Formula & Case & Method & Remark & Stretching force constant between N and C (the nearest C) [eV/Å²] & Stretching force constant between N and C (the 2nd to 3rd nearest C) [eV/Å²] \\
\hline
cubic diamond (C) & N in an interstitial position (N$_{i}$), charge +1 & PBEsol & from a small supercell, whose images affect the defect strongly; the force constants are rough & 66.3 & 27.6 \\